Task: estimate the r2SCAN+SOC result for Mn2FeSe4 (space group C2/m).
Answer: magneto-crystalline anisotropy energy density K_MCA 0.30 MJ/m³, MAE 0.087 meV per magnetic atom, anisotropy field Ba 2.3 T, κ (magnetic hardness) 1.84, theoretical limit of the magnetic energy product (BH)_max 22 kJ/m³ and spin magnetisation 0.33 T